Computed values

formula & space group & method & crystal density [g/cm^3] & energy above the convex hull of competing phases [meV atom⁻¹] \\
\hline
NbTiMn$_2$La$_3$CaO$_{12}$ & P2$_1$ & r2SCAN+U & 5.83 & 0 \\